crystal & symmetry & case & method & remark & result & experiment \\
\hline
PbSnO2 (lead tin oxide) & - & freestanding sheet, +1% uniaxial strain in its plane, at right angles to a shortest lattice vector & MS2 & - & electron affinity 2.24 eV & - \\
wurtzite aluminum phosphide & - & - & MACE-MPA-0 (machine-learned potential) & - & bulk modulus 92 GPa & AlP (F-43m): bulk modulus = 95 GPa \\
ordered TlGaSe0.5Te1.5 & Fmm2, no. 42 & -0.75% uniaxial strain along [100] & PBEsol & - & volume 28.3 Å³/atom & - \\
CuAu-I ordered In0.5Ga0.5As & P-4m2, no. 115 & - & r2SCAN & - & calculated smallest direct gap 0.299 eV & In0.5Ga0.5As (alloy, F-43m): band gap = 0.75 eV \\
cubic perovskite BaNbO3 & - & +0.75% uniaxial strain along [110] & r2SCAN & - & density of states within about 0.2 eV of the Fermi level 0.252 states/eV per atom; energy relative to the unstrained cell 0.572 meV/atom; uniaxial stress, positive in tension 1.746 GPa & - \\
O9P2Te2 & Cc, no. 9 & +0.5% uniaxial strain along [100] & PBE & doubtful & mean electron mass 2.28 m_e & - \\
wurtzite aluminum nitride & P63mc, no. 186 & -0.8% biaxial strain in the (10-10) plane & GW (G0W0 from PBE) & - & calculated band gap 6.19 eV & unstrained AlN (2H wurtzite, P63mc): band gap = 6.3 eV (direct) \\
BeSO4 & I-4 & - & PBEsol & - & mean electron mass 0.61 m_e & - \\
silver tantalate & R-3c, no. 167 & -1.5% uniaxial strain along [0001] & revTPSS & - & mean electron mass 0.45 m_e & - \\
Co6Ge4HfSi2 & P-6m2, no. 187 & +1% biaxial strain in the (11-20) plane & r2SCAN & - & density of states within about 0.4 eV of the Fermi level 0.566 states/eV per atom; energy relative to the unstrained cell 3.382 meV/atom; mean in-plane stress, positive in tension 4.396 GPa & - \\
ordered Ga0.25Al0.75N & Pm, no. 6 & +2.25% biaxial strain in the (001) plane, other dimensions held & PBEsol & - & energy relative to the unstrained cell 15.14 meV/atom; mean in-plane stress, positive in tension 9.798 GPa & - \\
MoSSe & - & freestanding sheet & r2SCAN & - & calculated smallest direct gap 1.629 eV & - \\
AgTiS2 (silver titanium sulfide) & R3m, no. 160 & - & r2SCAN & - & density of states within about 0.2 eV of the Fermi level 0.584 states/eV per atom; mean Fermi velocity 3.209 10⁵ m/s & - \\
ordered Zn0.5Hg0.5S0.5Se0.5 & R3m, no. 160 & -2% uniaxial strain along [11-20] & PBEsol & - & volume 23.7 Å³/atom & - \\
GeO6Sr2V & P-3m1, no. 164 & - & BLYP & - & net moment 0.10 μB/atom & - \\
Sr2IrCoO6 (strontium iridium cobalt oxide) & I4/m, no. 87 & - & revTPSS & - & calculated band gap 0.00 eV & - \\